Computed values

| formula | symmetry | system | method | remark | result | lab value |
|---|---|---|---|---|---|---|
| TaNbS2Se2 | - | sheet | LDA | - | density of states N(E) averaged over approximately EF ± 0.2 eV 0.529 states/eV per atom | - |
| CsLaS2 | R-3m, No. 166 | under biaxial strain of +2% in the (0001) plane | r2SCAN+SOC | - | calculated band gap 2.80 eV | - |
| CaHg2Sb2 | I4/mmm, No. 139 | under an applied pressure of 8 GPa | PET-MAD-S 1.6 (machine-learned potential) | doubtful: it relaxed to a cell whose proportions differ from the given one's by over 8% | mean atomic volume 25.3 Å³ per atom | - |
| CrAlO2Cl2 | Pmm2, No. 25 | +1.5% strain applied along the [010] axis | SCAN | doubtful | harmonic mean of the directional hole effective masses 1.308 m_0 | - |
| CuPt-ordered In2PAs | - | +3% (10-10) biaxial strain, out-of-plane dimension fixed | HSE06 | - | calculated band gap 0.35 eV | - |
| InP (indium phosphide) | P63/mmc, No. 194 | - | PBE | - | longitudinal sound velocity vl (polycrystalline) 4.283 km s⁻¹; polycrystalline shear wave velocity 2.053 km s⁻¹; Debye temperature from elastic constants 246.8 K | InP (F-43m): transverse speed of sound 3.08 km/s, Debye temperature 322 K (calorimetric, low-temperature specific heat); InP (zincblende, F-43m): longitudinal speed of sound 5.13 km/s (300 K) |
| TiGaAl2Sb4 | P-4m2, No. 115 | - | PBE | - | lowest Γ-point phonon frequency excluding acoustic modes (imaginary reported as negative) 34.09 cm⁻¹ | - |
| CdZn2S3 | P3m1 | - | PBE | - | calculated band gap 1.40 eV | - |
| rutile tin dioxide | P42/mnm, No. 136 | under biaxial strain of +2% in the (001) plane | PBE | - | cell parameter a 4.928 Å; c-axis length 3.202 Å; theoretical density 6.435 g/cm³; average nearest-neighbor distance ⟨dNN⟩ 2.091 Å; shortest center-to-vertex distance in the O coordination polyhedron 2.091 Å; maximum distance from O to its first-shell neighbors 2.140 Å | unstrained SnO2 (rutile, P42/mnm): a = 4.737, c = 3.186 Å (low temperature), density 6.85 g/cm³ |
| RuNi3Ge4 | Pm, No. 6 | +3.6% strain applied along the [001] axis | PBEsol | - | cell parameter a 5.486 Å; b-axis lattice constant 3.154 Å; c-axis length 6.322 Å; theoretical density 8.615 g/cm³; average nearest-neighbor distance ⟨dNN⟩ 2.370 Å; shortest center-to-vertex distance in the Ni coordination polyhedron 2.340 Å | - |
| SrAgSeCl | P4/nmm | - | PBE | - | bulk modulus K 38 GPa | - |
| In4Se3S | R3m, No. 160 | under an applied pressure of 1 GPa | PBE+D3(BJ) | - | (V − V0)/V0 -3.119 % | - |